DFT results

Q: What does MACE-MPA-0 (machine-learned potential) give for RuCuAl2 (110) in P4/mmm, #123 (slab thickness = 4.3 Å)?
A: The surface energy is 1.66 J/m².

Task: estimate the GGA-PBE result for ordered Sc0.75In0.25N (010) in P21/m, #11 (slab thickness = 8.1 Å).
Answer: surface energy 2.31 J/m²

Task: estimate the GGA-PBEsol result for MgZr (11-20) in R-3m, #166 (slab thickness = 10.6 Å).
Answer: surface energy 1.46 J/m²

Q: What does GGA-PBE give for NiAg3 (110) in P4/mmm, #123 (slab thickness = 8.0 Å) (remark: doubtful: it includes the strain energy of another functional's geometry)?
A: The surface energy is 0.99 J/m².

Task: estimate the DFT-LDA result for ordered Sc0.5Al0.5N (11-20) in P3m1, #156 (slab thickness = 5.0 Å) (remark: doubtful: it includes the strain energy of another functional's geometry).
Answer: surface energy 1.87 J/m²

Task: estimate the GGA-PBE result for the (10-10) surface of Pt2Al3 in P-3m1 (10.9 Å film) (remark: doubtful: it includes the strain energy of another functional's geometry).
Answer: surface energy 1.83 J/m²

Task: estimate the PET-OMAD-S (machine-learned potential) result for the (110) surface of CsCl-type CsAu in Pm-3m (12.4 Å film).
Answer: surface energy 0.17 J/m²

Task: estimate the GGA-PBEsol result for the (110) surface of MoB in I41/amd (5.5 Å film) (remark: doubtful: it includes the strain energy of another functional's geometry).
Answer: surface energy 3.27 J/m²

Q: What does GGA-PBE give for ordered Ge0.5Sn0.5C (11-20) in R3m, #160 (slab thickness = 3.4 Å)?
A: The surface energy is 0.66 J/m².

Task: estimate the GGA-PBEsol result for ordered Ga0.2Al0.8 (001) in C2/m, #12 (slab thickness = 12.1 Å).
Answer: surface energy 1.01 J/m²

Q: What does MACE-MPA-0 (machine-learned potential) give for NaCl-type thorium nitride (001) (slab thickness = 7.7 Å)?
A: The surface energy is 1.11 J/m².

Q: What does PBE+D3 give for CuPt-type In0.5Ga0.5As (11-20) (slab thickness = 6.3 Å) (remark: doubtful: it includes the strain energy of another functional's geometry)?
A: The surface energy is 0.67 J/m².

Task: estimate the SCAN result for the (110) surface of AlSb in F-43m (11.0 Å film) (remark: doubtful: it includes the strain energy of another functional's geometry).
Answer: surface energy 0.69 J/m²

Q: What does RPBE give for KMgAs (100) in P4/nmm, #129 (slab thickness = 11.4 Å) (remark: doubtful: it includes the strain energy of another functional's geometry)?
A: The surface energy is 0.51 J/m².

Task: estimate the GGA-PBE result for the (100) surface of rutile SnO2 in P42/mnm (9.7 Å film).
Answer: surface energy 1.06 J/m²

Task: estimate the r²SCAN result for ordered In0.5Ga0.5N (10-10) in R-3m, #166 (slab thickness = 4.6 Å) (remark: doubtful: it includes the strain energy of another functional's geometry).
Answer: surface energy 1.63 J/m²

Task: estimate the GGA-PBE result for Pb2SnS2Se (11-20) in P3m1, #156 (slab thickness = 8.5 Å).
Answer: surface energy 0.20 J/m²

Task: estimate the PET-OMat-S (machine-learned potential) result for cubic aluminum monophosphide (110) (slab thickness = 11.6 Å).
Answer: surface energy 0.89 J/m²

Task: estimate the GGA-PBEsol result for In2NP (11-20) in P3m1, #156 (slab thickness = 3.8 Å).
Answer: surface energy 0.47 J/m²

Q: What does GGA-PBE give for Ca2PI (11-20) in R-3m, #166 (slab thickness = 4.3 Å)?
A: The surface energy is 0.56 J/m².

Task: estimate the GGA-PBE result for Ge2SiN4 (010) in P21/m, #11 (slab thickness = 4.6 Å).
Answer: surface energy 2.23 J/m²

Task: estimate the PET-OMat-S (machine-learned potential) result for the (111) surface of Fe (elemental iron) in Fm-3m, #225 (slab thickness = 3.9 Å).
Answer: surface energy 2.62 J/m²
Experimentally, Fe (δ, Im-3m) has a mean surface energy of 2.08 J/m² (at the melting point).

Q: What does PBE+D3(BJ) give for ordered In0.5Ga0.5P (100) in Pmn21, #31 (slab thickness = 4.0 Å) (remark: doubtful: it includes the strain energy of another functional's geometry)?
A: The surface energy is 0.73 J/m².

Q: What does GGA-PBE give for rock-salt aluminium arsenide (001) in Fm-3m, #225 (slab thickness = 8.0 Å)?
A: The surface energy is 0.47 J/m².